Calculated properties

We ran r²SCAN+U+rVV10 on Ba4Fe6O12Te (space group I-43m) and found that its heat of formation is -2.1 eV/atom. We ran r²SCANh on Ca10As2S7 (space group P21/c, no. 14) and found that its heat of formation is -2.2 eV/atom. When Y3N2F3 (space group R-3m, no. 166) is calculated with DFT (r2SCAN), the heat of formation is -3.1 eV/atom. We ran r²SCAN+rVV10 on rucklidgeite (Bi2PbTe4) and found that its heat of formation is -0.3 eV/atom. Experiment gives Bi2PbTe4 (R-3m) a formation enthalpy of -168.5 kJ/mol (298 K). We ran r²SCAN+rVV10 on BaLa2O4 (barium lanthanum oxide) (space group R-3m, no. 166) and found that its heat of formation is -3.5 eV/atom. When TiAlPrBaO6 (space group P21/m, no. 11) is calculated with DFT (r2SCAN), the heat of formation is -3.5 eV/atom. When CsLuZn2Te4 (cesium lutetium zinc telluride) (space group P-3m1, no. 164) is calculated with r²SCAN+rVV10, the heat of formation is -1.0 eV/atom. We ran hybrid DFT (HSE06) on bismuth oxide (space group Pa-3, no. 205) and found that its heat of formation is -1.1 eV/atom. In the lab, Bi2O3 (P21/c) shows a formation enthalpy of -573.9 kJ/mol, or -1.19 eV/atom. When CuLi2Cs3SeS2 (space group Pmmn, no. 59) is calculated with rev-vdW-DF2, the heat of formation is -1.1 eV/atom. When Ca3C12BrF (space group P3m1) is calculated with r²SCAN+rVV10, the heat of formation is -0.6 eV/atom. We ran DFT (r2SCAN) on HfZrC2 (hafnium zirconium carbide) (space group P4/mmm, no. 123) and found that its heat of formation is -1.0 eV/atom. We ran DFT (r2SCAN) on HfNbGe (space group P63/mmc) and found that its heat of formation is -0.5 eV/atom. We ran r²SCAN+rVV10 on Al3SbTe6 (space group P-31c, no. 163) and found that its heat of formation is -0.4 eV/atom. We ran r²SCAN+rVV10 on SnSbTe2I (space group P321) and found that its heat of formation is -0.3 eV/atom. We ran PBE0 on Ca18Mg5PtO24 (calcium magnesium platinum oxide) (space group P1, no. 1) and found that its heat of formation is -2.8 eV/atom. We ran DFT (r2SCAN) on the Co-Ru-Au-Al compound CoRuAu2Al3 (space group Cmcm, no. 63) (spin polarization neglected) and found that its heat of formation is -0.5 eV/atom. We ran r²SCANh on Sn7MoMg8Sb15Te (space group P1, no. 1) and found that its heat of formation is -0.2 eV/atom. When CsZr3Se6 (cesium zirconium selenide) (space group C2/m, no. 12) is calculated with DFT (r2SCAN), the heat of formation is -1.7 eV/atom. We ran hybrid DFT (HSE06) on Al6Ge5 (aluminum germanide) (space group R-3c, no. 167) and found that its heat of formation is 0.0 eV/atom. We ran DFT (r2SCAN) on TaMoC (space group C2/m) and found that its heat of formation is -0.4 eV/atom. We ran HSEsol on Cu16Zn7InSn8PTe7Se24 (space group Cm) and found that its heat of formation is -0.4 eV/atom. We ran r²SCAN+rVV10 on In2Sr3O5Cl2 (space group Cmc21, no. 36) and found that its heat of formation is -2.6 eV/atom. We ran DFT (r2SCAN) on ZnNa2GeS4 (space group Pc, no. 7) and found that its heat of formation is -1.0 eV/atom. When NaNb4O5Cl (space group P4/mmm) is calculated with DFT (r2SCAN), the heat of formation is -2.3 eV/atom.